According to r2SCAN, Rb2CaH4 (I4/mmm) has an effective mass of electrons of 0.78 m0.
According to PBEsol, Ba4Zr3HfO12 (P4/mmm) has an atomic volume of 14.6 A^3/atom.